Calculations on Cu2MgTiSe4 (I-42m) with HSE06 + SOC yield an intrinsic charge-carrier density (n_i, 900 K) of 9.7e+15 per cm³.
With HSE06 + SOC, we obtain for Cu2MgSiTe4 (I-42m) an intrinsic charge-carrier density (n_i, 900 K) of 1.3e+16 per cm³.
With r2SCAN + SOC, we obtain for Cu2O (cuprous oxide) (Imma) (remark: The undoped crystal's own electrons and holes change the coefficient by 10 μV/K or more up to 10²⁰ per cm³ at 300 K, up to 10²¹ at 600 K and up to 10²¹ at 900 K, and the second set's often at heavier doping and lower temperature too. Those values, of which some even have their sign reversed, hang on the overlap, and on giving electrons and holes the same relaxation time. r2SCAN can close a real gap. HSE06 gives these bands a gap of 0.80 eV) an intrinsic charge-carrier density (n_i, 300 K) of 5.7e+18 per cm³, an intrinsic charge-carrier density (n_i, 600 K) of 1.9e+19 per cm³ and an intrinsic charge-carrier density (n_i, 900 K) of 4.1e+19 per cm³.
Calculations on Sr4Bi2S (Cmce) with HSE06 + SOC yield an intrinsic charge-carrier density (n_i, 300 K) of 1.1e+13 per cm³, an intrinsic charge-carrier density (n_i, 600 K) of 1.8e+16 per cm³ and an intrinsic charge-carrier density (n_i, 900 K) of 3.4e+17 per cm³.
Calculations on beta-cadmium uranate with r2SCAN + SOC (remark: The holes are so heavy that they may hop rather than move in bands, which the calculation assumes) yield an intrinsic charge-carrier density (n_i, 900 K) of 1.8e+16 per cm³.
With r2SCAN + SOC, we obtain for HgCdTe2 (P-4m2) (remark: The undoped crystal's own electrons and holes change the coefficient by 10 μV/K or more up to 10¹⁸ per cm³ at 300 K, up to 10¹⁹ at 600 K and up to 10¹⁹ at 900 K, and the second set's often at heavier doping and lower temperature too. Those values, of which some even have their sign reversed, hang on the gap, and on giving electrons and holes the same relaxation time. r2SCAN usually makes a gap too narrow. HSE06 gives these bands a gap of 0.45 eV) an intrinsic charge-carrier density (n_i, 300 K) of 1.5e+17 per cm³, an intrinsic charge-carrier density (n_i, 600 K) of 1.2e+18 per cm³ and an intrinsic charge-carrier density (n_i, 900 K) of 3.6e+18 per cm³.
With HSE06 + SOC, we obtain for InSe3 (P1) an intrinsic charge-carrier density (n_i, 900 K) of 2.1e+16 per cm³.
Calculations on ZrSiSe (zirconium silicon selenide) (P4/nmm) with r2SCAN + SOC (remark: The undoped crystal's own electrons and holes change the coefficient by 10 μV/K or more up to 10²⁰ per cm³ at 300 K, up to 10²⁰ at 600 K and up to 10²¹ at 900 K, and the second set's often at heavier doping and lower temperature too. Those values hang on the overlap, and on giving electrons and holes the same relaxation time. r2SCAN can close a real gap. HSE06 gives these bands no gap) yield an intrinsic charge-carrier density (n_i, 300 K) of 1.1e+20 per cm³, an intrinsic charge-carrier density (n_i, 600 K) of 1.9e+20 per cm³ and an intrinsic charge-carrier density (n_i, 900 K) of 3.2e+20 per cm³.
Calculations on LaTeCl (P4/nmm) with HSE06 + SOC yield an intrinsic charge-carrier density (n_i, 600 K) of 5.6e+15 per cm³ and an intrinsic charge-carrier density (n_i, 900 K) of 2e+17 per cm³.
With r2SCAN + SOC, we obtain for LaCuTeS (P2_1/c) (remark: The undoped crystal's own electrons and holes change the coefficient by 10 μV/K or more up to 10¹⁸ per cm³ at 600 K and up to 10¹⁹ at 900 K, and the second set's often at heavier doping and lower temperature too. Those values hang on the gap, and on giving electrons and holes the same relaxation time. r2SCAN usually makes a gap too narrow. HSE06 gives these bands a gap of 0.87 eV) an intrinsic charge-carrier density (n_i, 300 K) of 2.9e+14 per cm³, an intrinsic charge-carrier density (n_i, 600 K) of 1.8e+17 per cm³ and an intrinsic charge-carrier density (n_i, 900 K) of 2.3e+18 per cm³.
Calculations on CuPt-ordered In2AsP with HSE06 + SOC yield an intrinsic charge-carrier density (n_i, 600 K) of 4.2e+15 per cm³ and an intrinsic charge-carrier density (n_i, 900 K) of 1e+17 per cm³.
With r2SCAN + SOC, we obtain for SrLaAuTe2Se (Cmcm) (remark: The undoped crystal's own electrons and holes change the coefficient by 10 μV/K or more up to 10¹⁸ per cm³ at 900 K, and the second set's often at heavier doping and lower temperature too. Those values hang on the gap, and on giving electrons and holes the same relaxation time. r2SCAN usually makes a gap too narrow. HSE06 gives these bands a gap of 1.34 eV) an intrinsic charge-carrier density (n_i, 600 K) of 1.5e+15 per cm³ and an intrinsic charge-carrier density (n_i, 900 K) of 1.1e+17 per cm³.
Calculations on YPt2B (P6_222) with HSE06 + SOC yield an intrinsic charge-carrier density (n_i, 300 K) of 3.7e+20 per cm³, an intrinsic charge-carrier density (n_i, 600 K) of 4.5e+20 per cm³ and an intrinsic charge-carrier density (n_i, 900 K) of 5.6e+20 per cm³.
With HSE06 + SOC, we obtain for TlPt2S3 (P-3m1) an intrinsic charge-carrier density (n_i, 900 K) of 3e+16 per cm³.
With HSE06 + SOC, we obtain for Sr8CaP6 (R-3) an intrinsic charge-carrier density (n_i, 600 K) of 3.2e+14 per cm³ and an intrinsic charge-carrier density (n_i, 900 K) of 3.4e+16 per cm³.
Calculations on CaAg2GeSe4 (I222) with HSE06 + SOC yield an intrinsic charge-carrier density (n_i, 300 K) of 2.2e+13 per cm³, an intrinsic charge-carrier density (n_i, 600 K) of 3.3e+16 per cm³ and an intrinsic charge-carrier density (n_i, 900 K) of 5.4e+17 per cm³.
Calculations on CsAuSe3 (C2/c) with r2SCAN + SOC (remark: The undoped crystal's own electrons and holes change the coefficient by 10 μV/K or more up to 10¹⁸ per cm³ at 900 K, and the second set's often at heavier doping and lower temperature too. Those values hang on the gap, and on giving electrons and holes the same relaxation time. r2SCAN usually makes a gap too narrow. HSE06 gives these bands a gap of 1.71 eV) yield an intrinsic charge-carrier density (n_i, 600 K) of 3.9e+14 per cm³ and an intrinsic charge-carrier density (n_i, 900 K) of 6e+16 per cm³.
Calculations on Cu2TeSe3 (Cc) with HSE06 + SOC yield an intrinsic charge-carrier density (n_i, 600 K) of 6e+15 per cm³ and an intrinsic charge-carrier density (n_i, 900 K) of 3.6e+17 per cm³.
With r2SCAN + SOC, we obtain for luzonite-type InGa3As4 (remark: The undoped crystal's own electrons and holes change the coefficient by 10 μV/K or more up to 10¹⁸ per cm³ at 600 K and up to 10¹⁹ at 900 K, and the second set's often at heavier doping and lower temperature too. Those values hang on the gap, and on giving electrons and holes the same relaxation time. r2SCAN usually makes a gap too narrow. HSE06 gives these bands a gap of 0.89 eV) an intrinsic charge-carrier density (n_i, 300 K) of 6.3e+13 per cm³, an intrinsic charge-carrier density (n_i, 600 K) of 3.5e+16 per cm³ and an intrinsic charge-carrier density (n_i, 900 K) of 4.1e+17 per cm³.
Calculations on cubic ruthenium diselenide with HSE06 + SOC yield an intrinsic charge-carrier density (n_i, 900 K) of 1.2e+17 per cm³.
With HSE06 + SOC, we obtain for Ga4AlSb5 (R3m) an intrinsic charge-carrier density (n_i, 600 K) of 5e+15 per cm³ and an intrinsic charge-carrier density (n_i, 900 K) of 1.7e+17 per cm³.
With HSE06 + SOC, we obtain for Al8C3N4 (R-3m) an intrinsic charge-carrier density (n_i, 300 K) of 6.3e+20 per cm³, an intrinsic charge-carrier density (n_i, 600 K) of 6.3e+20 per cm³ and an intrinsic charge-carrier density (n_i, 900 K) of 6.6e+20 per cm³.
With r2SCAN + SOC, we obtain for Cu2In2SeS3 (C2) (remark: The undoped crystal's own electrons and holes change the coefficient by 10 μV/K or more up to 10¹⁹ per cm³ at 600 K and up to 10²⁰ at 900 K, and the second set's often at heavier doping and lower temperature too. Those values, of which some even have their sign reversed, hang on the gap, and on giving electrons and holes the same relaxation time. r2SCAN usually makes a gap too narrow. HSE06 gives these bands a gap of 1.09 eV) an intrinsic charge-carrier density (n_i, 300 K) of 1.9e+16 per cm³, an intrinsic charge-carrier density (n_i, 600 K) of 1.1e+18 per cm³ and an intrinsic charge-carrier density (n_i, 900 K) of 5.7e+18 per cm³.
Calculations on HgZnS2 (Pmn2_1) with HSE06 + SOC yield an intrinsic charge-carrier density (n_i, 900 K) of 3.3e+15 per cm³.